Compound, Space group, Case, Theory, Remark, Result, experiment
NbCr2C2, "Cmcm, no. 63", -, DFT-r2SCAN, -, magnetic moment 0.00 μB per atom, -
Pd2Al2Ge, "P-3m1, no. 164", -, DFT-r2SCAN, -, volume 16.3 Å³ per atom, -
SrY4Si3O13, "P21/m, no. 11", (110) facet, DFT-r2SCAN, -, surface energy 1.21 J/m², -
Cs3LaF6, "Ia-3, no. 206", (111) facet, r2SCAN+rVV10, -, ionization energy 7.06 eV, -
ZrGa2Al, "P-3m1, no. 164", (10-11) facet, DFT-r2SCAN, -, work function 4.12 eV, -
PrPt5, P6/mmm, -, DFT-r2SCAN, -, shear modulus 78 GPa; Young's modulus 208 GPa, -
KBa7Ni9Ru3Zn4GeAs15, "Pmm2, no. 25", -, DFT-r2SCAN, -, computed band gap 0.00 eV, -
CsTb3Ni2Cu6Si6As2, "P-4m2, no. 115", -, DFT-r2SCAN, -, density 6.80 g/cm³; states at Fermi level 0.402 per eV per atom, -
LaSiTe3, "R-3, no. 148", -, r2SCAN+rVV10, -, formation energy -0.92 eV per atom, -
LaAu3O6, "C2/c, no. 15", -, DFT-r2SCAN, -, magnetic moment 0.00 μB per atom, -
Hf3Ir2CuInSb2, Imm2, (101) surface, DFT-PBEsol, may be polar, surface energy 1.73 J/m², -
NaBiSe2, "R-3m, no. 166", -, r2SCAN+rVV10, -, computed least direct gap 1.57 eV, -
Mg3In3Bi, "Cmmm, no. 65", -, r2SCAN+rVV10, -, magnetic moment 0.00 μB per atom, -
FeCo3Ga2, "P4/mmm, no. 123", -, DFT-r2SCAN, -, volume 11.6 Å³ per atom, -
CsPd15B2S2, "C2, no. 5", -, DFT-r2SCAN, -, shear modulus 24 GPa; Young's modulus 64 GPa, -
SrZn3Ti4O12, Im-3, -, G0W0@r2SCAN (with r2SCAN's spin-orbit coupling added), -, computed least direct gap by G0W0 with spin-orbit coupling 3.78 eV; computed excess of the least direct gap over the band gap by G0W0 with spin-orbit coupling 0.00 eV, -
LiMg7V15AsO32, "P1, no. 1", -, r2SCAN+U, -, formation energy -2.60 eV per atom, -
Th2N2Po, "I4/mmm, no. 139", -, DFT-r2SCAN, -, magnetic moment 0.00 μB per atom, -
titanium dioxide, "C2/m, no. 12", -, DFT-r2SCAN, -, bulk modulus 97 GPa, "TiO2 (tetragonal): bulk modulus = 210.2 GPa (single crystal, 293 K, Reuss value from single-crystal elastic constants)"
La16CuNi7O32, "P-1, no. 2", -, r2SCAN+U, -, density 6.97 g/cm³; energy above competing phases 14 meV/atom, -
Sr(HF2)2, "Fddd, no. 70", -, DFT-r2SCAN, -, bulk modulus 48 GPa, -
Cd5Te4Se, P3m1, -, r2SCAN+rVV10, -, formation energy -0.55 eV per atom, -
PbHfS3, "Pnma, no. 62", -, r2SCAN+rVV10, -, shear modulus 40 GPa; Young's modulus 104 GPa, -
AgMnF9, "P-3, no. 147", -, r2SCAN+rVV10, -, volume 12.0 Å³ per atom, -
antimony tribromide, "R-3, no. 148", Sn dopant on a Sb site, "the study of a defect (r2SCAN+rVV10, against HSE06's band edges, with one trapped carrier's self-interaction removed)", -, "defect's formation energy in mid-gap, under the growth that favours it 0.23 eV", -
Sr2Ge5N8, "Pmn21, no. 31", -, DFT-PBEsol, -, volume 13.9 Å³ per atom, -
Ti3B4, "Immm, no. 71", -, DFT-r2SCAN, -, volume 9.7 Å³ per atom, -
ordered Hf0.25Ti0.75N, "I4/mmm, no. 139", -, DFT-r2SCAN, -, formation energy -1.90 eV per atom, -
Ni2Cu5Sn4Sb4, P-3m1, -, DFT-r2SCAN, -, energy above competing phases 47 meV/atom; states at Fermi level 0.39 per eV per atom, -
ordered Ba0.5Sr0.5O, "P4/mmm, no. 123", -, DFT-HSE06, -, computed band gap 3.57 eV, -
BaPd5, "P6/mmm, no. 191", (21-31) facet, DFT-r2SCAN, -, surface energy 1.29 J/m², -
NbMo2O6, P42/mnm, (101) surface, DFT-r2SCAN, -, surface energy 1.59 J/m², -